Calculated properties

* uncovered (111) face of iridium, W atom (bonded to 6 C) of intact adsorbed W(CO)6, coverage 0.98 per nm²: r2SCAN+rVV10 (remark: at best metastable, as a reacted form is lower) shortest bond length W-C 2.01 Å, longest bond length W-C 2.18 Å, height above the adsorbate-free surface's top heavy atom 2.8 Å
* amorphous SiO2 with 4.1 OH per nm², W atom (in a molecule with no bond to the surface; bonded to 6 C) of intact adsorbed W(CO)6, coverage 0.69 per nm²: r2SCAN+rVV10 (remark: one small patch, and a learned potential made the glass; the surface is metastable, as it has a lower form) shortest bond length W-C 2.00 Å, longest bond length W-C 2.08 Å, height above the adsorbate-free surface's top heavy atom 0.7 Å